Crystal, Symmetry, Case, Theory, Remark, Result
W2IrPt, Pmm2, +2% uniaxial strain along [010], r²SCAN, -, "density of states within about 0.2 eV of the Fermi level 0.464 states/eV per atom; mean Fermi velocity 5.722 10⁵ m/s; energy relative to the unstrained cell 10.10 meV/atom; uniaxial stress, positive in tension 10.76 GPa"
tetragonal FePt2Pd, P4/mmm, -, GGA-PBEsol, not the ground state, density of states within about 0.2 eV of the Fermi level 1.152 states/eV per atom; mean Fermi velocity 2.954 10⁵ m/s; spin polarisation near the Fermi level -39.38 %; shear modulus (Hill average) 87.99 GPa; Young's modulus (Hill average) 234.9 GPa; elastic constant C11 320.1 GPa
monoclinic sodium chromium oxide (NaCrO2), C2/m, at the lattice parameters of CuCrO2, HSE, -, magnetic moment 0.0 μB per atom
monoclinic Ge2Si5C5, Cm, external pressure of 1.5 GPa, GGA-PBE, -, longest distance from Ge to its first shell of neighbours 2.306 Å; change in volume -1.138 %